{"formula": "FeOF", "sg": "Pmn21", "xc": "r2SCAN meta-GGA", "mass per unit volume [g/cm^3]": 4.61, "E_compound − E_competing phases [meV per atom]": -4, "cohesive energy per atom [eV/atom]": 4.90, "experiment": "FeOF (rutile, P42/mnm): density 4.56 g/cm³ (X-ray density, X-ray cell)"}
{"formula": "Rb2PtTe2", "sg": "Immm", "xc": "GGA-PBE", "mass per unit volume [g/cm^3]": 5.67, "cohesive energy per atom [eV/atom]": 3.19}
{"formula": "Cs2UO2Cl4", "sg": "C2/m", "xc": "r2SCAN meta-GGA", "mass per unit volume [g/cm^3]": 4.21, "E_compound − E_competing phases [meV per atom]": -96, "cohesive energy per atom [eV/atom]": 4.52}
{"formula": "CoPSe", "sg": "P213", "xc": "r²SCAN+rVV10", "mass per unit volume [g/cm^3]": 6.51, "E_compound − E_competing phases [meV per atom]": 33, "cohesive energy per atom [eV/atom]": 4.22, "experiment": "CoPSe (pyrite-type derivative, Pa-3): density 6.29 g/cm³ (298 K, high-pressure modification, X-ray density)"}